Calculated properties

formula, space group, case, method, remark, isotropic ⁶⁹Ga hyperfine coupling a [MHz], axial ⁶⁹Ga hyperfine coupling b (A∥ = a + 2b) [MHz]
zinc-blende GaP, F-43m, "O on P's site next to Si on Ga's site, charge +1, spin 1/2, about Cs symmetry, nucleus: Ga with 4 P at 2.36 to 2.39 Å, 3.82 Å from the atom with the most spin, mean of 2 alike", HSE06 hybrid DFT, this charge is never the stable one; the isotropic part lacks core polarization, 53.5, 2.06